Simulation summary

- NbVCN (space group R3m), under biaxial strain of -0.8% in the (0001) plane: DFT (r2SCAN) out-of-plane strain normal to (0001) 0.553 %
- ordered TiPtGe0.5Si0.5 (space group R3m), under biaxial strain of +0.8% in the (0001) plane: DFT (PBE) out-of-plane strain normal to (0001) -0.592 %
- LuSi2 (space group P6/mmm), +1.5% biaxial strain in the (0001) plane: DFT (PBE) out-of-plane strain normal to (0001) -1.108 %
- RbC8 (space group P6/mmm), +2% biaxial strain in the (0001) plane: DFT (PBEsol) (remark: doubtful) out-of-plane strain normal to (0001) -1.073 %
- Mo3ReS8 (space group P-6m2), -1.5% biaxial strain in the (0001) plane: PBE+D3(BJ) out-of-plane strain normal to (0001) 0.877 %
- zinc(II) sulfide (space group P6_3mc), under biaxial strain of +0.8% in the (0001) plane: DFT (PBEsol) out-of-plane strain normal to (0001) -0.512 %
- ordered Ge0.75Sn0.25 (space group P-3m1), under biaxial strain of -1.6% in the (0001) plane: DFT (PBEsol) out-of-plane strain normal to (0001) 0.617 %
- CrKSe2 (space group R-3m), under biaxial strain of +0.5% in the (0001) plane: DFT (PBE) out-of-plane strain normal to (0001) -0.336 %